Simulation summary

formula, system, functional, remark, "log₁₀ A (pre-exponential factor A in s⁻¹, with zero-point correction, 900 °C)"
hydrogenated amorphous silicon carbonitride (SiCN:H) with 39% H (modelled as Si36N22C28H54), "reaction Si-C + H2 → Si-H + H-C of one molecule with one Si-C bond, at one 1.92 Å bond picked for a low transition state, with the attacked Si bonded to 2 N and 2 C, and the leaving C to 1 H and 3 Si at angles of 93°, 102° and 146° to the bond", transition-state theory on r²SCAN+rVV10, not checked against measurements; the glass is a bond-switching model; other bonds change too; no tunnelling or back reaction, 9.2
porous organosilicate glass (SiCOH) with two methyl groups to three Si (modelled as Si27C18O45H54), "reaction Si-CH3 + HF → Si-F + CH4 of one molecule with one Si-CH3 bond, at one 1.83 Å bond picked as typical, with the attacked Si bonded to 3 O and 1 C, and the leaving C to 3 H and 1 Si at angles of 110°, 110° and 112° to the bond", transition-state theory on r²SCAN+rVV10, not checked against measurements; the glass is a bond-switching model; no tunnelling or back reaction, 12.4